First-principles data

BaSr4 in R-3m was studied in DFT-r2SCAN, where its electronic density of states at the Fermi level N(EF) equals 1.04 per eV per atom.
Mg4ZnGa2 in Cmcm was studied in DFT-r2SCAN, where its electronic density of states at the Fermi level N(EF) equals 0.31 per eV per atom.